1. low-density a-InGaZnO₄ (ρ = 5.53 g/cm³), In atom (neighbours O at 2.02, 2.10, 2.18 and 2.23 Å; H at 1.88 Å; nearest metal In at 3.24 Å; 1.88 Å from the defect) at an O vacancy holding two H (charge 0; as two H on metals; the missing O was bonded to 4 In; nearest metals In at 2.1 Å, In at 2.3 Å, In at 2.3 Å, In at 2.5 Å and Zn at 3.5 Å): r2SCAN meta-GGA (remark: such values missed their lab check, which had only other elements; a learned potential made the glass; the structure isn't a minimum in HSE06) quadrupole coupling C_Q of ¹¹⁵In -291 MHz, field-gradient asymmetry η 0.24